Computed values

Crystal & Space group & Case & Method & Remark & Result \\
\hline
amorphous Nb$_{2}$O$_{5}$ with one added Ru atom & - & charge +4, mean over cells' lowest sites & r²SCAN & this method missed its lab check; a learned potential made the glass & first-neighbour distance of the Ru atom 1.92 Å \\
Al & Fm-3m & Ru on Al's site at the 1/2⟨110⟩ 60° dislocation, Burgers vector 1/2⟨110⟩, line along ⟨110⟩, glide plane (111), one defect per 8.5 Å of line & GGA-PBEsol & - & Ru nearest-neighbour distance in bulk 2.75 Å; Lowdin charge of Ru, bulk 0.21 e \\